DFT results

DFT-HSE06 predicts that an Al vacancy near the interface of SiO2 on the polar faces of Al0.25Ga0.75N (3.9 Å into the Al0.25Ga0.75N from interface 2, the N face, (000-1), of Al0.25Ga0.75N against SiO2, at a site bonded to 4 N) (remark: one site in one model; a metastable level; a broken-symmetry spin state; this method missed its lab check) has a +1/0 trap level above the Al$_{0.25}$Ga$_{0.75}$N valence band edge of 0.75 eV, a depth of the (+1/0) level below the Al$_{0.25}$Ga$_{0.75}$N conduction band minimum of 2.97 eV, an E$_{t}$ − E$_{v}$ (+1/0), a-SiO$_{2}$ of 1.68 eV and a trap level (+1/0) below E$_{C}$ of a-SiO$_{2}$ of 5.79 eV.
DFT-r2SCAN gives Ga at the Al site near the Al$_{0.25}$Ga$_{0.75}$N(0001) interface with Al$_{2}$O$_{3}$ on top (4.8 Å from the Ga-face Al$_{0.25}$Ga$_{0.75}$N (0001) interface (interface 1) into the amorphous Al$_{2}$O$_{3}$, bonded to 4 O) (remark: one site in one model; one charge is only metastable; the glass itself may hold the carrier; the same calculation in HSE06 missed its lab check) a 0/-1 trap level above the Al$_{0.25}$Ga$_{0.75}$N valence band edge of 3.51 eV, a 0/-2 trap level above the Al$_{0.25}$Ga$_{0.75}$N valence band edge of 3.21 eV and a -1/-2 trap level above the Al$_{0.25}$Ga$_{0.75}$N valence band edge of 2.90 eV.
TASK predicts that a Ga vacancy near the interface of Si3N4 on the polar faces of Al0.25Ga0.75N (3.2 Å into the Al0.25Ga0.75N from interface 1, the metal face, (0001), of Al0.25Ga0.75N against Si3N4) (remark: one site in one model; one charge is only metastable; the defect moves or rebonds away from this site; includes a wider rearrangement of the stack; a broken-symmetry spin state; the same calculation in HSE06 missed its lab check) has a +2/+1 trap level above the Al$_{0.25}$Ga$_{0.75}$N valence band edge of -0.21 eV.